Computed values

| crystal | symmetry | case | method | remark | result |
|---|---|---|---|---|---|
| hexagonal NiTiP | #187 | - | rSCAN | - | theoretical band-gap energy 0.0 eV |
| tetragonal AgPdZr4 | #123 | - | DFT-PBEsol | - | V/N 20 Å^3/atom |
| tetragonal NiAlP | #129 | - | DFT-PBEsol | - | lowest Γ-point phonon frequency excluding acoustic modes (imaginary reported as negative) 101.1 cm-1 |
| trigonal Cd2MgS3 | #164 | +3% (0001) biaxial strain | DFT (r2SCAN) | - | strain energy 15.55 meV/atom; average in-plane normal stress (+ tensile, − compressive) 4.119 GPa |
| Heusler HfPd2Sn | Fm-3m | - | PET-OMat-S (machine-learned potential) | - | lowest Γ-point phonon frequency excluding acoustic modes (imaginary reported as negative) 80.08 cm-1 |
| L12 AuCu3 | Pm-3m | - | hybrid DFT (HSE06) | - | lowest Γ-point phonon frequency excluding acoustic modes (imaginary reported as negative) 121.8 cm-1 |
| tetragonal GeS2 | #122 | - | DFT (LDA) | doubtful: it relaxed to a cell whose proportions differ from the given one's by over 8% | theoretical direct band gap 2.481 eV |
| Mg2Al2S2Se3 | P-3m1 | - | rVV10 | - | bulk modulus K 42 GPa |